Calculated properties

## bare AlN(101̄0) surface, ordered monolayer of the thiol C11H24OS (R-SH → RS* + H*, R = 11-hydroxyundecyl, H* on a surface anion), 2.59 molecules/nm², 2 per cell
r2SCAN+rVV10 on rev-vdW-DF2 geometries results
remark: not checked against measurements
per-molecule reaction energy ΔEr (from the uncoated surface and gaseous reactant, ΔEr < 0 favorable): -4.09 eV

## bare rutile TiO2(110), ordered monolayer of the carboxylic acid C7HF5O2 (R-COOH → RCOO* + H*, R = pentafluorophenyl, H* on a surface anion), 2.09 molecules per nm², 2 per cell
BEEF-vdW on rev-vdW-DF2 geometries results
remark: not checked against measurements; sensitive to the slab's thickness
per-molecule reaction energy ΔEr (from the uncoated surface and gaseous reactant, ΔEr < 0 favorable): -1.64 eV

## bare RuAl(110) surface, ordered monolayer of the thiol C18H38S (R-SH → RS* + ½ H2, R = octadecyl), 3.99 molecules/nm², 1 per cell
BEEF-vdW on rev-vdW-DF2 geometries results
remark: not checked against measurements; r2SCAN+rVV10's magnetism here may be an artefact
per-molecule reaction energy ΔEr (from the uncoated surface and gaseous reactant, ΔEr < 0 favorable): -2.94 eV
bare-substrate work function: 4.91 eV

## bare GaN(10-10), ordered monolayer of the carboxylic acid C3H6O2 (R-COOH → RCOO* + H*, R = ethyl, H* on a surface anion), 4.06 molecules per nm², 2 per cell
BEEF-vdW on rev-vdW-DF2 geometries results
remark: not checked against measurements
per-molecule reaction energy ΔEr (from the uncoated surface and gaseous reactant, ΔEr < 0 favorable): -3.04 eV

## bare CoSi2(111), ending in a Si-Co-Si trilayer, ordered monolayer of the thiol C8H18S (R-SH → RS* + ½ H2, R = octyl), 3.28 molecules per nm², 2 per cell
optB88-vdW on rev-vdW-DF2 geometries results
remark: not checked against measurements
per-molecule reaction energy ΔEr (from the uncoated surface and gaseous reactant, ΔEr < 0 favorable): -2.19 eV

## adsorbate-free rutile-type GeO₂(110), ordered monolayer of the carboxylic acid C13H26O2 (R-COOH → RCOO* + H*, R = dodecyl, H* on a surface anion), 4.2 molecules/nm², 3 per cell
BEEF-vdW on rev-vdW-DF2 geometries results
remark: not checked against measurements; sensitive to the slab's thickness; protons moved, so the layer isn't quite the equation's product
per-molecule reaction energy ΔEr (from the uncoated surface and gaseous reactant, ΔEr < 0 favorable): -1.85 eV

## clean palladium (111) surface, ordered monolayer of the thiol C12H26S (R-SH → RS* + ½ H2, R = dodecyl), 5.09 molecules/nm², 1 per cell
r2SCAN+rVV10 on rev-vdW-DF2 geometries results
remark: not checked against measurements; r2SCAN+rVV10's magnetism here may be an artefact
per-molecule reaction energy ΔEr (from the uncoated surface and gaseous reactant, ΔEr < 0 favorable): -2.48 eV
bare-substrate work function: 5.34 eV

## clean platinum (111) surface, ordered monolayer of the amine C10H6F17N (R-NH2 → RNH2*, R = 1H,1H,2H,2H-perfluorodecyl), 3.75 molecules/nm², 1 per cell
rev-vdW-DF2 results
remark: not checked against measurements
per-molecule reaction energy ΔEr (from the uncoated surface and gaseous reactant, ΔEr < 0 favorable): -1.73 eV
reaction energy per unit area relative to the uncoated surface and gas-phase molecules (negative = favorable): -6.5 eV/nm²
bare-substrate work function: 5.97 eV

## bare WC(0001), ending in W, ordered monolayer of the amine C12H27N (R-NH2 → RNH2*, R = dodecyl), 5.47 molecules/nm², 2 per cell
r2SCAN+rVV10 on rev-vdW-DF2 geometries results
remark: not checked against measurements
per-molecule reaction energy ΔEr (from the uncoated surface and gaseous reactant, ΔEr < 0 favorable): -2.01 eV
bare-substrate work function: 5.15 eV

## clean silver (111) surface, ordered monolayer of the phosphonic acid C7H9O3P (R-PO(OH)2 → RPO3H* + ½ H2, R = benzyl), 3.97 molecules/nm², 2 per cell
optB88-vdW on rev-vdW-DF2 geometries results
remark: not checked against measurements
per-molecule reaction energy ΔEr (from the uncoated surface and gaseous reactant, ΔEr < 0 favorable): -1.77 eV

## bare tetragonal W2N(001), of the β-Mo2N type, ordered monolayer of the thiol C12H26S (R-SH → RS* + ½ H2, R = dodecyl), 5.46 molecules per nm², 1 per cell
rev-vdW-DF2 results
remark: not checked against measurements; the uncoated surface has a lower, rebuilt form
per-molecule reaction energy ΔEr (from the uncoated surface and gaseous reactant, ΔEr < 0 favorable): -3.17 eV
reaction energy per unit area relative to the uncoated surface and gas-phase molecules (negative = favorable): -17.3 eV/nm²

## clean nickel (111) surface, ordered monolayer of the amine C4H11N (R-NH2 → RNH2*, R = butyl), 3.85 molecules/nm², 1 per cell
BEEF-vdW on rev-vdW-DF2 geometries results
remark: not checked against measurements
per-molecule reaction energy ΔEr (from the uncoated surface and gaseous reactant, ΔEr < 0 favorable): -0.75 eV
bare-substrate work function: 5.28 eV

## clean cobalt (0001) surface, ordered monolayer of the sulfonic acid C10H5F17O3S (R-SO3H → RSO3* + ½ H2, R = 1H,1H,2H,2H-perfluorodecyl), 3.17 molecules/nm², 1 per cell
rev-vdW-DF2 results
remark: not checked against measurements
per-molecule reaction energy ΔEr (from the uncoated surface and gaseous reactant, ΔEr < 0 favorable): -1.98 eV
reaction energy per unit area relative to the uncoated surface and gas-phase molecules (negative = favorable): -6.3 eV/nm²
bare-substrate work function: 5.23 eV

## bare MgO(100), ordered monolayer of the phosphonic acid C10H6F17O3P (R-PO(OH)2 → RPO3H* + H*, R = 1H,1H,2H,2H-perfluorodecyl, H* on a surface anion), 2.84 molecules per nm², 1 per cell
rev-vdW-DF2 results
remark: not checked against measurements
per-molecule reaction energy ΔEr (from the uncoated surface and gaseous reactant, ΔEr < 0 favorable): -2.58 eV
reaction energy per unit area relative to the uncoated surface and gas-phase molecules (negative = favorable): -7.3 eV/nm²

## clean copper (100) surface, ordered monolayer of the thiol C11H22S (R-SH → RS* + ½ H2, R = undec-10-enyl), 5.26 molecules/nm², 2 per cell
r2SCAN+rVV10 on rev-vdW-DF2 geometries results
remark: not checked against measurements; without the metal adatoms that real thiolates bind
per-molecule reaction energy ΔEr (from the uncoated surface and gaseous reactant, ΔEr < 0 favorable): -2.54 eV

## adsorbate-free rutile-type SnO₂(110), ordered monolayer of the sulfonic acid C6H6O3S (R-SO3H → RSO3* + H*, R = phenyl, H* on a surface anion), 3.11 molecules/nm², 2 per cell
optB88-vdW on rev-vdW-DF2 geometries results
remark: not checked against measurements; sensitive to the slab's thickness
per-molecule reaction energy ΔEr (from the uncoated surface and gaseous reactant, ΔEr < 0 favorable): -3.15 eV

## bare Re(0001), ordered monolayer of the amine C4H11N (R-NH2 → RNH2*, R = butyl), 3.81 molecules per nm², 1 per cell
r2SCAN+rVV10 on rev-vdW-DF2 geometries results
remark: not checked against measurements
per-molecule reaction energy ΔEr (from the uncoated surface and gaseous reactant, ΔEr < 0 favorable): -1.44 eV
bare-substrate work function: 5.19 eV

## unpassivated θ-TaN(0001), Ta-terminated, ordered monolayer of the amine C8H19N (R-NH2 → RNH2*, R = octyl), 4.48 molecules/nm², 1 per cell
rev-vdW-DF2 results
remark: not checked against measurements; the uncoated surface has a lower, rebuilt form
per-molecule reaction energy ΔEr (from the uncoated surface and gaseous reactant, ΔEr < 0 favorable): -1.72 eV
reaction energy per unit area relative to the uncoated surface and gas-phase molecules (negative = favorable): -7.7 eV/nm²

## clean wurtzite ZnO(101̄0) slab, ordered monolayer of the amine C12H27N (R-NH2 → RNH2*, R = dodecyl), 3.98 molecules/nm², 2 per cell
r2SCAN+rVV10 on rev-vdW-DF2 geometries results
remark: not checked against measurements
per-molecule reaction energy ΔEr (from the uncoated surface and gaseous reactant, ΔEr < 0 favorable): -2.37 eV

## clean tantalum (110) surface, ordered monolayer of the carboxylic acid C8H8O2 (R-COOH → RCOO* + ½ H2, R = benzyl), 3.72 molecules/nm², 2 per cell
r2SCAN+rVV10 on rev-vdW-DF2 geometries results
remark: not checked against measurements; a carboxylate has bent over, and binds through its carbon too
per-molecule reaction energy ΔEr (from the uncoated surface and gaseous reactant, ΔEr < 0 favorable): -4.30 eV

## 4H-SiC(0001), with one OH on each top Si atom, ordered monolayer of the silanetriol C7H10O3Si (O-H* + R-Si(OH)3 → O-Si(OH)2R* + H2O, R = benzyl), 3.49 molecules per nm², 2 per cell
r2SCAN+rVV10 on rev-vdW-DF2 geometries results
remark: not checked against measurements; on the hexagonally stacked one of this polytype's two terraces; the silanes aren't cross-linked
per-molecule reaction energy ΔEr (from the uncoated surface and gaseous reactant, ΔEr < 0 favorable): -0.82 eV

## clean iridium (111) surface, ordered monolayer of the carboxylic acid C13H10O2 (R-COOH → RCOO* + ½ H2, R = biphenyl-4-yl), 3.93 molecules/nm², 2 per cell
optB88-vdW on rev-vdW-DF2 geometries results
remark: not checked against measurements; a thicker slab probably binds a little more strongly
per-molecule reaction energy ΔEr (from the uncoated surface and gaseous reactant, ΔEr < 0 favorable): -1.69 eV

## bare Al(111), ordered monolayer of the thiol C12H23F3S (R-SH → RS* + ½ H2, R = 12,12,12-trifluorododecyl), 3.63 molecules per nm², 1 per cell
BEEF-vdW on rev-vdW-DF2 geometries results
remark: not checked against measurements; a thicker slab binds a little more weakly
per-molecule reaction energy ΔEr (from the uncoated surface and gaseous reactant, ΔEr < 0 favorable): -1.99 eV

## bare hexagonal La2O3(0001), ordered monolayer of the amine C10H6F17N (R-NH2 → RNH2*, R = 1H,1H,2H,2H-perfluorodecyl), 2.49 molecules per nm², 1 per cell
BEEF-vdW on rev-vdW-DF2 geometries results
remark: not checked against measurements
per-molecule reaction energy ΔEr (from the uncoated surface and gaseous reactant, ΔEr < 0 favorable): -1.28 eV

## bare tetragonal SrTiO3(001), SrO-ended, ordered monolayer of the phosphonic acid C12H27O3P (R-PO(OH)2 → RPO3H* + H*, R = dodecyl, H* on a surface anion), 2.2 molecules/nm², 2 per cell
rev-vdW-DF2 results
remark: not checked against measurements; protons moved, so the layer isn't quite the equation's product; includes a rearrangement of the surface
per-molecule reaction energy ΔEr (from the uncoated surface and gaseous reactant, ΔEr < 0 favorable): -4.17 eV
reaction energy per unit area relative to the uncoated surface and gas-phase molecules (negative = favorable): -9.2 eV/nm²